Formula  Space group  System  Method  D(E) averaged from about 0.2 eV below to about 0.2 eV above E$_F$ [states/eV per atom]
PbSnNb2O6  P4/mmm  +0.8% biaxial strain in the (100) plane  LAK  0.417